Simulation summary

amorphous oxide with a metal composition of In:Ga:Zn = 1:3:2, O atom (bonded to 2 In, 1 Ga and 1 Zn; to 1 In, 1 Ga and 1 Zn without the defect; 2.75 Å from the defect) at an O vacancy (charge 0; the missing O was bonded to 2 In and 1 Ga; nearest metals Ga at 1.6 Å, In at 1.7 Å, In at 2.2 Å, Zn at 2.7 Å and Ga at 2.7 Å) by r2SCAN (remark: not checked against measurements; a learned potential made the glass; with the core hole its sign may differ) -> initial-state O 1s core-level binding energy shift relative to the O average in the defect-free film -0.27 eV, initial-state O 1s core-level binding energy shift relative to the same atom in the defect-free structure -0.33 eV
aqueous oxidation of the Si-Si bond of SiH3-SiH3 (a cluster model of silicon) by H2SO5, 3 extra waters included explicitly, relative to the preassociated etchant at 1 M, single-step oxidation path by PBE0-D3(BJ)/SMD//B3LYP-D4 (remark: this method missed its lab check) -> Δ‡G at 25 °C (greatest increase from the reactants or any preceding local minimum) 114.8 kJ/mol, common logarithm of the transition-state theory (TST) rate per bond per second with 1 molar pre-associated etchant at 25 °C -7.3
the gas-phase dissociation AsClBr2⁻ → AsClBr⁻ + Br by ωB97M-V//ωB97X-D3(BJ) (remark: not checked against measurements; a ground state's spin is unsure) -> dissociation energy at 0 K 2.60 eV
gas-phase reaction Rh(thd)(CO)2 + H2 → RhH(CO)2 + Hthd, thd: 2,2,6,6-tetramethyl-3,5-heptanedionato by transition-state theory on CCSD(T)//ωB97M-V (remark: not checked against measurements; the saddle lies below the separated products; oxidative addition wasn't searched) -> log10 of the pseudo-first-order rate constant in s⁻¹ at 100 Pa of co-reactant and 200 °C -9.4, log10 of the pseudo-first-order rate constant in s⁻¹ at 100 Pa of co-reactant and 300 °C -6.9, log10 of the pseudo-first-order rate constant in s⁻¹ at 100 Pa of co-reactant and 400 °C -5.2